Simulation summary

crystal; system; theory; remark; result
Ni(tmeda)(C2H4)Cl adsorbed on Al-terminated Ni2Al3(10-11); tmeda: tetramethylethylenediamine; rev-vdW-DF2; some starts fell apart, so it may be short-lived; "d(Ni_ads–Al_surf), shortest 2.34 Å; d(C_ads–Al_surf), shortest 2.08 Å; d(Cl_ads–Al_surf), shortest 2.31 Å; nickel–carbon bond length in the adsorbate 2.21 Å; maximum C-C bond length within the adsorbate 1.55 Å; nickel–nitrogen bond length in the adsorbate 2.27 Å"
Ni(CH3)Cl on Al-terminated NiAl(100); -; rev-vdW-DF2; -; "d(Ni_ads–Al_surf), shortest 2.37 Å; shortest bond from adsorbate Ni to surface Ni 2.73 Å; d(C_ads–Al_surf), shortest 2.10 Å; d(Cl_ads–Al_surf), shortest 2.28 Å; nickel–carbon bond length in the adsorbate 2.18 Å; length of the longest C-H bond within the adsorbed species 1.12 Å"